Computed values

Task: estimate the HSE06 result for the MgCd2Se3 (11-20) surface (No. 164) (7.9 Å thick).
Answer: calculated smallest direct gap 1.201 eV

Task: estimate the MGGAC result for an atomically thin sheet of TeSe2 (No. 166) (1L).
Answer: calculated smallest direct gap 1.486 eV

Task: estimate the HSE06 result for Na2ZnSiSe4 (No. 82).
Answer: calculated smallest direct gap 3.243 eV

Task: estimate the HISS result for CBiO3 (No. 166).
Answer: calculated smallest direct gap 2.955 eV

Task: estimate the r2SCAN+D4 result for ferruccite (NaBF4).
Answer: calculated smallest direct gap 9.477 eV

Q: What does HSE06 give for the (100) surface of Na2HgSe2 (I4/mmm) (10.6 Å film)?
A: The calculated smallest direct gap is 1.152 eV.

Q: What does LDA give for Li4SrBi2 (No. 166)?
A: The calculated smallest direct gap is 0.816 eV.

Q: What does MS-PBEl give for the (110) surface of FrInO2 (I-42d) (6.7 Å film)?
A: The calculated smallest direct gap is 1.721 eV.